Simulation summary

Crystal	Space group	System	Method	Remark	Calculated band gap [eV]
Cs2TeCl2Br4	I4/mmm	on the lattice of Rb2TeCl2Br4	hybrid DFT (HSE06)	-	2.8
cubic potassium hexahydridosilicate	Fm-3m, no. 225	-	r2SCAN+D3(BJ)	-	2.5
Nb7Ta	I4/mmm	-	DFT (LDA)	-	0.0
CdBeO2	Pmn21, no. 31	-	DFT (r2SCAN)	-	1.7
sulfuryl chloride (SO2Cl2)	Fdd2, no. 43	-	HSE06+D3	doubtful: it relaxed to a cell whose proportions differ from the given one's by over 8%	5.9
AgBaSi	P63/mmc, no. 194	lattice parameters set to BaCuSi values	hybrid DFT (HSE06)	-	0.0
cobalt monosilicide (CoSi)	Pnma, no. 62	-	LDA (VWN)	-	0.0
Cs2RbAsF6	Fm-3m	-	DFT (PBEsol)	-	4.4
SnPt2Sc	I4/mmm, no. 139	-	hybrid DFT (HSE06)	-	0.0
Cd2Rb2SSe2	C2/m, no. 12	-	DFT (PBEsol)	-	1.2
Cu2LaCaAs2	P-3m1, no. 164	-	hybrid DFT (HSE06)	-	0.0
Zn3Cd3S2Te4	Cm, no. 8	-	DFT (PBEsol)	doubtful: the gap is so narrow that the bands may be crossed or inverted	0.1